At the PBE0-D3(BJ)//ωB97X-D3(BJ) level, the gas-phase dissociative ionization e⁻ + YCl2(OMe) → YCl(OMe)⁺ + Cl + 2 e⁻ (remark: not checked against measurements) shows a thermochemical reaction threshold ΔE(0 K) of 11.19 eV.
According to PBE0-D3(BJ)//ωB97X-D3(BJ), the gas-phase ion-pair formation e⁻ + SiMe2(OSiMe3)2 → (CH3)2SiOSi(CH3)2OSi(CH3)3⁺ + CH3⁻ + e⁻ (parent molecule: octamethyltrisiloxane) (remark: not checked against measurements) has a thermochemical reaction threshold ΔE(0 K) of 9.51 eV.